compound & symmetry & theory & result \\
\hline
rhombohedral Pt$_{2}$CuIn$_{4}$ & R-3m, rhombohedral & r2SCAN & ⟨q$_{Bader}$⟩(Pt) -1.22 e; ⟨q$_{Bader}$⟩(Cu) -0.11 e; ⟨q$_{Bader}$⟩(In) 0.64 e \\
cubic Mg$_{3}$Ni$_{2}$Sn & Fd-3m, cubic & r2SCAN & ⟨q$_{Bader}$⟩(Mg) 1.43 e; ⟨q$_{Bader}$⟩(Ni) -1.90 e; ⟨q$_{Bader}$⟩(Sn) -0.50 e \\
AgAu5Bi & P4/mmm & r2SCAN & ⟨q$_{Bader}$⟩(Ag) 0.31 e; ⟨q$_{Bader}$⟩(Au) -0.19 e; ⟨q$_{Bader}$⟩(Bi) 0.66 e \\
monoclinic Sr$_{3}$InN & C2/m, monoclinic & r2SCAN+rVV10 & ⟨q$_{Bader}$⟩(Sr) 1.25 e; ⟨q$_{Bader}$⟩(In) -1.63 e; ⟨q$_{Bader}$⟩(N) -1.99 e \\
monoclinic Ta$_{2}$Ir$_{2}$SnGe & Pm, monoclinic & r2SCAN & ⟨q$_{Bader}$⟩(Ta) 1.55 e; ⟨q$_{Bader}$⟩(Ir) -1.78 e; ⟨q$_{Bader}$⟩(Sn) 0.38 e; ⟨q$_{Bader}$⟩(Ge) 0.07 e \\
rhombohedral TlSr$_{2}$IO$_{6}$ & R3, rhombohedral & r2SCAN & ⟨q$_{Bader}$⟩(Tl) 0.74 e; ⟨q$_{Bader}$⟩(Sr) 1.65 e; ⟨q$_{Bader}$⟩(I) 3.58 e; ⟨q$_{Bader}$⟩(O) -1.27 e \\
orthorhombic Ba(AsF$_{6}$)(BF$_{4}$) & Pnma, orthorhombic & r2SCAN & ⟨q$_{Bader}$⟩(Ba) 1.83 e; ⟨q$_{Bader}$⟩(B) 2.53 e; ⟨q$_{Bader}$⟩(As) 3.28 e; ⟨q$_{Bader}$⟩(F) -0.76 e \\
K3NaO(NO2)2 & Immm & r2SCAN & ⟨q$_{Bader}$⟩(K) 0.84 e; ⟨q$_{Bader}$⟩(Na) 0.85 e; ⟨q$_{Bader}$⟩(N) 0.43 e; ⟨q$_{Bader}$⟩(O) -0.85 e \\
BaYAgTe2S & Cmcm & r2SCAN+rVV10 & ⟨q$_{Bader}$⟩(Ag) 0.12 e; ⟨q$_{Bader}$⟩(Ba) 1.43 e; ⟨q$_{Bader}$⟩(Y) 1.92 e; ⟨q$_{Bader}$⟩(Te) -1.13 e; ⟨q$_{Bader}$⟩(S) -1.22 e \\
triclinic AsS$_{2}$ & P-1, triclinic & r2SCAN+rVV10 & ⟨q$_{Bader}$⟩(As) 0.91 e; ⟨q$_{Bader}$⟩(S) -0.46 e \\
Cs3BaGe2Cl9 & P-3m1 & r2SCAN+rVV10 & ⟨q$_{Bader}$⟩(Cs) 0.89 e; ⟨q$_{Bader}$⟩(Ba) 1.57 e; ⟨q$_{Bader}$⟩(Ge) 1.19 e; ⟨q$_{Bader}$⟩(Cl) -0.74 e \\
monoclinic Ca$_{3}$Pt$_{2}$Ga$_{4}$ & C2/m, monoclinic & r2SCAN & ⟨q$_{Bader}$⟩(Ca) 1.40 e; ⟨q$_{Bader}$⟩(Pt) -1.58 e; ⟨q$_{Bader}$⟩(Ga) -0.26 e \\
Ni2PtGe4 & R-3m & r2SCAN & ⟨q$_{Bader}$⟩(Ni) -0.24 e; ⟨q$_{Bader}$⟩(Pt) -0.76 e; ⟨q$_{Bader}$⟩(Ge) 0.31 e \\
monoclinic Ba$_{3}$InGa$_{2}$O$_{8}$ & C2/m, monoclinic & r2SCAN & ⟨q$_{Bader}$⟩(Ba) 1.59 e; ⟨q$_{Bader}$⟩(In) 2.00 e; ⟨q$_{Bader}$⟩(Ga) 1.87 e; ⟨q$_{Bader}$⟩(O) -1.31 e \\
hexagonal LaPtP & P6$_{3}$/mmc, hexagonal & r2SCAN & ⟨q$_{Bader}$⟩(La) 1.70 e; ⟨q$_{Bader}$⟩(Pt) -0.94 e; ⟨q$_{Bader}$⟩(P) -0.76 e \\
tetragonal RbTl$_{2}$I$_{3}$ & I4/mmm, tetragonal & r2SCAN+rVV10 & ⟨q$_{Bader}$⟩(Rb) 0.81 e; ⟨q$_{Bader}$⟩(Tl) 0.60 e; ⟨q$_{Bader}$⟩(I) -0.67 e \\
rhombohedral ThB$_{2}$C & R-3m, rhombohedral & r2SCAN & ⟨q$_{Bader}$⟩(Th) 1.97 e; ⟨q$_{Bader}$⟩(B) 0.27 e; ⟨q$_{Bader}$⟩(C) -2.50 e \\
cubic Ra$_{2}$EuSbO$_{6}$ & Fm-3m, cubic & r2SCAN & ⟨q$_{Bader}$⟩(Ra) 1.62 e; ⟨q$_{Bader}$⟩(Eu) 2.06 e; ⟨q$_{Bader}$⟩(Sb) 3.01 e; ⟨q$_{Bader}$⟩(O) -1.38 e \\
orthorhombic Ca$_{3}$PtCu & Pmmn, orthorhombic & r2SCAN & ⟨q$_{Bader}$⟩(Ca) 1.27 e; ⟨q$_{Bader}$⟩(Pt) -2.34 e; ⟨q$_{Bader}$⟩(Cu) -1.48 e \\
BaLaNiO4 & I4mm & r2SCAN+U & ⟨q$_{Bader}$⟩(Ba) 1.53 e; ⟨q$_{Bader}$⟩(La) 2.11 e; ⟨q$_{Bader}$⟩(Ni) 1.39 e; ⟨q$_{Bader}$⟩(O) -1.26 e \\
rhombohedral Co$_{2}$NiCu & R-3m, rhombohedral & r2SCAN & ⟨q$_{Bader}$⟩(Co) 0.08 e; ⟨q$_{Bader}$⟩(Ni) -0.10 e; ⟨q$_{Bader}$⟩(Cu) -0.05 e \\
CoAsS & P213 & r2SCAN & ⟨q$_{Bader}$⟩(Co) 0.43 e; ⟨q$_{Bader}$⟩(As) 0.20 e; ⟨q$_{Bader}$⟩(S) -0.63 e \\
Ni5PdGa2 & Pbam & r2SCAN & ⟨q$_{Bader}$⟩(Ni) -0.10 e; ⟨q$_{Bader}$⟩(Pd) -0.54 e; ⟨q$_{Bader}$⟩(Ga) 0.51 e \\
tetragonal Ru$_{3}$Ir$_{5}$ & I-4m2, tetragonal & r2SCAN & ⟨q$_{Bader}$⟩(Ru) 0.29 e; ⟨q$_{Bader}$⟩(Ir) -0.18 e \\
triclinic Mn$_{3}$Pd$_{6}$Zn & P-1, triclinic & r2SCAN & ⟨q$_{Bader}$⟩(Mn) 0.86 e; ⟨q$_{Bader}$⟩(Pd) -0.51 e; ⟨q$_{Bader}$⟩(Zn) 0.45 e \\
tetragonal YZr$_{2}$N$_{3}$ & I4/mmm, tetragonal & r2SCAN & ⟨q$_{Bader}$⟩(Y) 1.87 e; ⟨q$_{Bader}$⟩(Zr) 2.01 e; ⟨q$_{Bader}$⟩(N) -1.96 e \\
rhombohedral Na$_{2}$PtBr$_{6}$ & R-3, rhombohedral & r2SCAN+rVV10 & ⟨q$_{Bader}$⟩(Na) 0.87 e; ⟨q$_{Bader}$⟩(Pt) 0.66 e; ⟨q$_{Bader}$⟩(Br) -0.40 e \\
hexagonal Sc$_{3}$Mg$_{2}$Pd$_{3}$ & P6$_{3}$/mcm, hexagonal & r2SCAN & ⟨q$_{Bader}$⟩(Sc) 1.39 e; ⟨q$_{Bader}$⟩(Mg) 1.51 e; ⟨q$_{Bader}$⟩(Pd) -2.40 e \\
HfMn3B2 & P6/mmm & r2SCAN & ⟨q$_{Bader}$⟩(Hf) 1.60 e; ⟨q$_{Bader}$⟩(Mn) 0.15 e; ⟨q$_{Bader}$⟩(B) -1.03 e \\
tetragonal ThPt$_{2}$Ge$_{2}$ & P4/nmm, tetragonal & r2SCAN & ⟨q$_{Bader}$⟩(Th) 1.96 e; ⟨q$_{Bader}$⟩(Pt) -1.22 e; ⟨q$_{Bader}$⟩(Ge) 0.24 e \\
tetragonal Ca$_{2}$CuScO$_{3}$Se & P4/nmm, tetragonal & r2SCAN & ⟨q$_{Bader}$⟩(Ca) 1.57 e; ⟨q$_{Bader}$⟩(Cu) 0.34 e; ⟨q$_{Bader}$⟩(Sc) 2.00 e; ⟨q$_{Bader}$⟩(O) -1.46 e; ⟨q$_{Bader}$⟩(Se) -1.10 e \\
monoclinic Ni$_{3}$Ir$_{2}$B$_{2}$ & C2/m, monoclinic & r2SCAN & ⟨q$_{Bader}$⟩(Ni) 0.19 e; ⟨q$_{Bader}$⟩(Ir) -0.28 e; ⟨q$_{Bader}$⟩(B) 0.00 e \\